Simulation summary

Ba2TiPbO6 (space group #123); RPBE (remark: doubtful); average DOS within approximately ±0.2 eV of the Fermi level: 0.042 states/eV per atom
Al5N3As2 (space group #119); revPBE; V/N: 15.0 Å³/atom